amorphous InGaZnO4, O atom (neighbours Ga at 1.83 Å (which has 4 O), Zn at 2.02 Å (5 O), In at 2.06 Å (5 O)), defect-free, quenched sample 5, 1 eV broadening, energy scale calibrated to ZnO's measured peak by LAK with a full core hole on r2SCAN geometries (remark: such values missed their lab check; a learned potential made the glass) → rising-edge energy at 0.25 Mb in the O K-edge absorption spectrum 531.53 eV, O K-edge absorption centroid position in the 528–548 eV window 538.36 eV, energy of the 1st of 3 peaks in the oxygen K-edge X-ray absorption spectrum 533.3 eV, E_peak (O K-edge XAS, 2nd of 3 peaks) 535.3 eV, energy of the 3rd of 3 peaks in the O K-edge XAS spectrum 538.0 eV
amorphous In-Ga-Zn oxide (In:Ga:Zn = 5:1:3), O atom (of a hydroxyl; neighbours In at 2.19 Å (which has 6 O), In at 2.21 Å (6 O), In at 2.44 Å (6 O); H at 0.966 Å; 0.97 Å from the defect) at interstitial H (charge +1; as a hydroxyl; nearest metals Zn at 2.3 Å, In at 2.6 Å, In at 2.7 Å, In at 2.7 Å and Zn at 3.0 Å), 1 eV broadening, energy scale calibrated to ZnO's measured peak by LAK with a full core hole on r2SCAN geometries (remark: such values missed their lab check; a learned potential made the glass) → rising-edge energy at 0.25 Mb in the O K-edge absorption spectrum 532.86 eV, O K-edge absorption centroid position in the 528–548 eV window 539.52 eV, energy of the 1st of 3 peaks in the oxygen K-edge X-ray absorption spectrum 534.9 eV, E_peak (O K-edge XAS, 2nd of 3 peaks) 541.2 eV, energy of the 3rd of 3 peaks in the O K-edge XAS spectrum 547.0 eV
amorphous In-Ga-Zn oxide (In:Ga:Zn = 2:1:1), O atom (of a hydroxyl; neighbours Zn at 2.04 Å (which has 4 O), In at 2.14 Å (6 O), Ga at 2.18 Å (5 O); H at 1.022 Å; 1.02 Å from the defect) at interstitial H (charge +1; as a hydroxyl; nearest metals Zn at 2.4 Å, Ga at 2.5 Å, In at 2.6 Å, In at 2.7 Å and In at 2.7 Å), 1 eV broadening, energy scale calibrated to ZnO's measured peak by r2SCAN with half a core hole (remark: such values missed their lab check; a learned potential made the glass) → rising-edge energy at 0.25 Mb in the O K-edge absorption spectrum 533.21 eV, O K-edge absorption centroid position in the 528–548 eV window 540.09 eV, energy of the 1st of 3 peaks in the oxygen K-edge X-ray absorption spectrum 536.0 eV, E_peak (O K-edge XAS, 2nd of 3 peaks) 538.2 eV, energy of the 3rd of 3 peaks in the O K-edge XAS spectrum 541.5 eV
amorphous In-Ga-Zn oxide (In:Ga:Zn = 1:2:1), O atom (neighbours In at 2.05 Å (which has 5 O), In at 2.11 Å (5 O), In at 2.14 Å (4 O); 3.02 Å from the defect) at an O vacancy (charge 0; the missing O was bonded to 1 In and 2 Ga; nearest metals In at 1.6 Å, Ga at 1.7 Å, Ga at 2.9 Å, In at 3.1 Å and Zn at 3.4 Å), 1 eV broadening, energy scale calibrated to ZnO's measured peak by r2SCAN with half a core hole (remark: such values missed their lab check; a learned potential made the glass; includes a lasting rearrangement of the glass) → rising-edge energy at 0.25 Mb in the O K-edge absorption spectrum 530.73 eV, O K-edge absorption centroid position in the 528–548 eV window 538.46 eV, energy of the 1st of 2 peaks in the oxygen K-edge X-ray absorption spectrum 532.1 eV, E_peak (O K-edge XAS, 2nd of 2 peaks) 540.5 eV
amorphous Ga2O3 (a-Ga2O3), O atom (neighbours Ga at 1.90 Å (which has 4 O), Ga at 2.00 Å (4 O), Ga at 2.12 Å (4 O), Ga at 2.14 Å (5 O); 2.28 Å from the defect) at an O vacancy (charge 0; the missing O was bonded to 3 Ga; nearest metals Ga at 1.5 Å, Ga at 1.7 Å, Ga at 2.0 Å, Ga at 2.8 Å and Ga at 3.1 Å), broadened by 1 eV, energy scale aligned to the experimental peak of ZnO by LAK with a full core hole on r2SCAN geometries (remark: such values missed their lab check; a learned potential made the glass) → rising-edge energy at 0.25 Mb in the O K-edge absorption spectrum 532.51 eV, O K-edge absorption centroid position in the 528–548 eV window 538.41 eV, energy of the absorption maximum in the single-peaked O K-edge spectrum 534.3 eV
amorphous indium gallium zinc oxide with an atomic ratio of In:Ga:Zn = 2:1:2, O atom (neighbours Ga at 1.84 Å (which has 5 O), Ga at 1.85 Å (4 O), Zn at 2.12 Å (5 O), Zn at 2.29 Å (5 O)), undefected host, quenched structure no. 4, broadening width 1 eV, energies corrected to reproduce the experimental peak in ZnO by LAK with a full core hole on r2SCAN geometries (remark: such values missed their lab check; a learned potential made the glass) → rising-edge energy at 0.25 Mb in the O K-edge absorption spectrum 532.91 eV, O K-edge absorption centroid position in the 528–548 eV window 538.68 eV, energy of the 1st of 2 peaks in the oxygen K-edge X-ray absorption spectrum 535.4 eV, E_peak (O K-edge XAS, 2nd of 2 peaks) 537.9 eV
amorphous In-Ga oxide (In:Ga = 1:1), O atom (neighbours In at 2.05 Å (which has 5 O), In at 2.09 Å (6 O), In at 2.09 Å (6 O)), defect-free, quenched sample 2, rearranged to a lower form, 1 eV broadening, energy scale calibrated to ZnO's measured peak by r2SCAN with a full core hole (remark: such values missed their lab check; a learned potential made the glass) → rising-edge energy at 0.25 Mb in the O K-edge absorption spectrum 531.27 eV, O K-edge absorption centroid position in the 528–548 eV window 538.26 eV, energy of the 1st of 3 peaks in the oxygen K-edge X-ray absorption spectrum 533.1 eV, E_peak (O K-edge XAS, 2nd of 3 peaks) 537.2 eV, energy of the 3rd of 3 peaks in the O K-edge XAS spectrum 539.9 eV
amorphous indium gallium zinc oxide with an atomic ratio of In:Ga:Zn = 1:1:2, O atom (neighbours Ga at 1.81 Å (which has 4 O), In at 2.04 Å (5 O), In at 2.17 Å (6 O)), defect-free, quenched sample 4, rearranged to a lower-energy structure, broadened by 1 eV, energy axis aligned to the experimental ZnO peak by r2SCAN with a full core hole (remark: such values missed their lab check; a learned potential made the glass) → rising-edge energy at 0.25 Mb in the O K-edge absorption spectrum 532.09 eV, O K-edge absorption centroid position in the 528–548 eV window 538.45 eV, energy of the 1st of 3 peaks in the oxygen K-edge X-ray absorption spectrum 535.0 eV, E_peak (O K-edge XAS, 2nd of 3 peaks) 538.1 eV, energy of the 3rd of 3 peaks in the O K-edge XAS spectrum 539.9 eV
amorphous In-Ga-Zn oxide (In:Ga:Zn = 5:1:6), O atom (neighbours Ga at 1.86 Å (which has 4 O), Zn at 1.99 Å (4 O), Zn at 2.00 Å (5 O), In at 2.42 Å (6 O); 2.08 Å from the defect) at an O vacancy (charge +2; the missing O was bonded to 2 In and 2 Zn; nearest metals Zn at 2.3 Å, In at 2.4 Å, Zn at 2.5 Å, In at 2.6 Å and Zn at 3.0 Å), 1 eV broadening, energy scale calibrated to ZnO's measured peak by r2SCAN with half a core hole (remark: such values missed their lab check; a learned potential made the glass) → rising-edge energy at 0.25 Mb in the O K-edge absorption spectrum 532.08 eV, O K-edge absorption centroid position in the 528–548 eV window 539.11 eV, energy of the 1st of 3 peaks in the oxygen K-edge X-ray absorption spectrum 535.3 eV, E_peak (O K-edge XAS, 2nd of 3 peaks) 537.7 eV, energy of the 3rd of 3 peaks in the O K-edge XAS spectrum 543.7 eV
non-crystalline In-Ga oxide of metal composition In:Ga = 3:1, O atom (neighbours Ga at 1.82 Å (which has 4 O), In at 2.14 Å (5 O), In at 2.19 Å (5 O)), undefected host, quenched structure no. 3, broadening width 1 eV, energies corrected to reproduce the experimental peak in ZnO by r2SCAN with half a core hole (remark: such values missed their lab check; a learned potential made the glass) → rising-edge energy at 0.25 Mb in the O K-edge absorption spectrum 531.61 eV, O K-edge absorption centroid position in the 528–548 eV window 538.77 eV, energy of the 1st of 3 peaks in the oxygen K-edge X-ray absorption spectrum 534.2 eV, E_peak (O K-edge XAS, 2nd of 3 peaks) 538.0 eV, energy of the 3rd of 3 peaks in the O K-edge XAS spectrum 540.7 eV
non-crystalline In-Zn oxide of metal composition In:Zn = 1:3, O atom (of those within 4 Å) whose 1s level changes most at an O vacancy (charge +2) by r2SCAN with half a core hole (remark: such values missed their lab check; a learned potential made the glass; some sites include a lasting rearrangement of the glass) → average K-edge X-ray absorption threshold of the 3 oxygen sites bound to 4 Zn, taken where the cross section reaches 0.25 Mb with 1 eV broadening and calibration against the measured peak of ZnO 531.22 eV, site-averaged O K-edge XANES centroid (16 sites, range 528–548 eV, broadening 1 eV, aligned to the experimental ZnO peak) 538.60 eV, normalized first moment of the O K-edge XAS over 528–548 eV (1 eV broadening, energy axis aligned to the experimental ZnO peak, lowest of 16 sites) 537.99 eV, centroid energy E_c of the O K-edge X-ray absorption spectrum (integration window 528–548 eV, 1 eV broadening, measured ZnO peak as energy calibrant, largest value for 16 sites) 539.09 eV, 1σ scatter in the centre of gravity of the oxygen K-edge absorption among 16 sites 0.31 eV, O K-edge XANES centroid over 528–548 eV, mean of the 4 sites coordinated to 2 In and 2 Zn, with 1 eV broadening and energies calibrated to the measured ZnO peak 538.35 eV